Calculated properties

Task: estimate the DFT-r2SCAN result for P substituting for Si at the coincidence interface of B20 CoSi(001) with Ti-terminated TiN(111) (substituting for Si 1.1 Å from the interface plane, one solute atom per 1.15 nm², matched at 6:15 surface cells, rotated by 0°, TiN strained by 1.5% and -2.4%) (remark: not checked against measurements; an idealized interface, with no sites tried inside the TiN; the host has moments that may be an artifact; the interface was relaxed in a higher electronic state).
Answer: E_seg vs. substitutional solute in bulk CoSi (E_seg < 0: segregation favored) -0.64 eV

Q: What does DFT-PBEsol give for Co substituting for Si at the coincidence interface of B20 CoSi(001) with Ta-terminated WC-type TaN(0001) (one antisite atom per 1.54 nm², matched at 8:21 surface cells, rotated by 0°, TaN strained by -0.5% and -1.5%) (remark: not checked against measurements; an idealized interface, with no sites tried inside the TaN; the interface was relaxed in a higher electronic state)?
A: The energy change on moving the solute from a substitutional site in bulk CoSi to the most stable segregation site is -1.16 eV.

Task: estimate the DFT-r2SCAN result for Al substituting for Co at the coincidence interface of B20 CoSi(001) with O-terminated α-quartz SiO2(0001) (substituting on the most open Co site, one solute atom per 1.54 nm², matched at 8:7 surface cells, rotated by 0°, SiO2 strained by 2.9% and 1.8%) (remark: not checked against measurements; an idealized interface, with no sites tried inside the SiO2; the partner has distorted; the host has moments that may be an artifact; the interface was relaxed in a higher electronic state).
Answer: E_seg vs. substitutional solute in bulk CoSi (E_seg < 0: segregation favored) -2.37 eV